Calculated properties

| Compound | Case | Functional | Quadrupole coupling constant CQ(²⁷Al) [MHz] | N↑ − N↓ in the atom's Voronoi cell [electrons] |
|---|---|---|---|---|
| 2H-aluminum nitride | Tc-on-Al substitution, charge -2, spin 2, about Cs symmetry, nucleus: Al with 4 N at 1.82 to 1.91 Å, 3.33 Å from the atom with the most spin, mean of 2 alike | PBEsol on HSE06 geometries | -5.14 | 0.013 |
| alpha-aluminum oxide | Mn-on-Al substitution, charge -1, spin 5/2, about C3 symmetry, nucleus: Al with 6 O at 1.80 to 2.00 Å, 3.16 Å from the atom with the most spin, mean of 3 alike | DD-PBE0 on HSE06 geometries | -4.28 | 0.002 |